Computed values

Task: estimate the r²SCAN result for VHfTaO6 (space group P42nm).
Answer: maximum site-projected spin moment 1.641 μ_B

Q: What does HSE give for a neutral Cl-site vacancy (next to 2 Mg and 1 Mn) in MgMn2Cl6 (space group C2/m) (36-atom supercell) (remark: not the ground state)?
A: The maximum site-projected spin moment is 4.608 μ_B.

Q: What does r²SCAN give for PrTlTe2(11-20) (space group R-3m) (slab thickness = 4.5 Å)?
A: The maximum site-projected spin moment is 1.950 μ_B.

Q: What does HISS give for Ca4FeO5(001) (space group I4/m) (slab thickness = 9.4 Å)?
A: The maximum site-projected spin moment is 3.668 μ_B.